DFT results

[r²SCAN] Fe6Ge5 in C2/m: formation energy = 0.0 eV/atom
[r²SCAN] BaPt2In4 in Pnma: formation energy = -0.7 eV/atom
[r²SCAN+rVV10] SrZrNi2As2 in P-3m1: formation energy = -1.0 eV/atom
[r²SCAN] Mn2Ga3 in P-3m1: formation energy = -0.1 eV/atom
[r²SCAN+rVV10] Rb2AsCl5 in P2_1/c: formation energy = -1.6 eV/atom
[r²SCAN] Zr4BN3 in Pm-3m: formation energy = -1.7 eV/atom
[r²SCAN+U] Mg30NbVO32 in P4/mmm: formation energy = -2.9 eV/atom
[r²SCAN] monoclinic double perovskite Sr2YNbO6: formation energy = -3.4 eV/atom
[r²SCAN] La12Ni5In in Immm, no spin: formation energy = -0.3 eV/atom
[r²SCAN+rVV10] BaCd2Cl6 in P-31m: formation energy = -1.9 eV/atom
[r²SCAN] CaZrGeO5 in P-1: formation energy = -3.0 eV/atom
[r²SCAN] Ba4Sr2Y3Sb3O18 in P1: formation energy = -2.9 eV/atom
[r²SCAN+U] Ba8Mn8O23 in Amm2: formation energy = -2.6 eV/atom
[r²SCAN] cubic perovskite SrCrO3 in Pm-3m: formation energy = -2.7 eV/atom
[r²SCAN+rVV10] InTe5 in Cm: formation energy = -0.1 eV/atom
[r²SCAN] ScFeCo2 in R-3m: formation energy = -0.2 eV/atom
[r²SCAN] Ho2Fe3Al in R-3m: formation energy = -0.2 eV/atom
[r²SCAN] Y2FeAl3 in R-3m: formation energy = -0.4 eV/atom
[r²SCAN+rVV10] Ga4Ge3O12 in P-1: formation energy = -1.9 eV/atom
[r²SCAN+U] MnSiF6 in R-3: formation energy = -3.3 eV/atom
[r²SCAN] Rb2Au5In3 in Ibam: formation energy = -0.3 eV/atom
[HSE06] C2/c FeSiO3 clinopyroxene: formation energy = -2.4 eV/atom [experimental value: FeSiO3 (orthorhombic, Pbca): formation enthalpy -1195 kJ/mol]
[r²SCAN] Ba2Ir5B4 in Fmmm: formation energy = -0.5 eV/atom
[r²SCAN] Zr2Fe3Ge in P6_3/mmc: formation energy = -0.4 eV/atom